DFT results

- CuPt4Y (F-43m): DFT-r2SCAN colour CIELAB (L*) 81, colour CIELAB (a*) 0.00, colour CIELAB (b*) -4, colour CIELAB (C*) 4
- Ga2La4Ge5 (P2/m): DFT-r2SCAN colour CIELAB (L*) 75, colour CIELAB (a*) 3, colour CIELAB (b*) 1, colour CIELAB (C*) 3
- VCrRhPt (I-4m2): DFT-r2SCAN colour CIELAB (L*) 82, colour CIELAB (a*) 2, colour CIELAB (b*) -4, colour CIELAB (C*) 4
- La3Ir2Ge4 (C2/m): DFT-r2SCAN colour CIELAB (L*) 74, colour CIELAB (a*) 3, colour CIELAB (b*) 3, colour CIELAB (C*) 4
- Zr5P2Te4 (R-3m): r²SCAN+rVV10 colour CIELAB (L*) 74, colour CIELAB (a*) 0.00, colour CIELAB (b*) 1, colour CIELAB (C*) 1
- PdZrAs (P-62m): DFT-r2SCAN colour CIELAB (L*) 74, colour CIELAB (a*) -1, colour CIELAB (b*) 1, colour CIELAB (C*) 2
- BiCuSr (P63/mmc): r²SCAN+rVV10 colour CIELAB (L*) 80, colour CIELAB (a*) -4, colour CIELAB (b*) 6, colour CIELAB (C*) 7
- GaRh5Ta2 (Pbam): DFT-r2SCAN colour CIELAB (L*) 79, colour CIELAB (a*) -1, colour CIELAB (b*) -1, colour CIELAB (C*) 1
- Al4Pt3Ca2Ge (P-4m2): DFT-r2SCAN colour CIELAB (L*) 87, colour CIELAB (a*) -5, colour CIELAB (b*) 8, colour CIELAB (C*) 9
- IrCd2Na3O6 (C2/m): DFT-r2SCAN colour CIELAB (L*) 46, colour CIELAB (a*) -7, colour CIELAB (b*) 2, colour CIELAB (C*) 7
- TlZn4P3 (R-3m): DFT-r2SCAN colour CIELAB (L*) 70, colour CIELAB (a*) 1, colour CIELAB (b*) -7, colour CIELAB (C*) 7
- Ta4Cr (I4/m): DFT-r2SCAN colour CIELAB (L*) 77, colour CIELAB (a*) 2, colour CIELAB (b*) -2, colour CIELAB (C*) 3
- FeCrVGe (F-43m): DFT-r2SCAN colour CIELAB (L*) 82, colour CIELAB (a*) -3, colour CIELAB (b*) 0.00, colour CIELAB (C*) 3
- Gd2FeCo2 (Immm): DFT-r2SCAN colour CIELAB (L*) 77, colour CIELAB (a*) 1, colour CIELAB (b*) 0.00, colour CIELAB (C*) 1
- Al6ScY2 (P6/mmm): DFT-r2SCAN colour CIELAB (L*) 76, colour CIELAB (a*) 3, colour CIELAB (b*) -3, colour CIELAB (C*) 4
- Zn3Pt12Ti (P4/mmm): DFT-r2SCAN colour CIELAB (L*) 85, colour CIELAB (a*) -1, colour CIELAB (b*) 4, colour CIELAB (C*) 4